MgY2Zn4 (C2/m, no. 12) by r2SCAN+D3(BJ)-ATM → formation enthalpy -0.4 eV per atom
CdCuSi2P4 (I-4, no. 82) by hybrid DFT (HSE06) (remark: doubtful: it includes the strain energy of another functional's geometry) → formation enthalpy -0.1 eV per atom
Sn3HgMg4S6Te2 (I4mm, no. 107) by DFT (r2SCAN) → formation enthalpy -0.8 eV per atom
MgZn2HgSTe3 (Pm) by hybrid DFT (HSE06) → formation enthalpy -0.7 eV per atom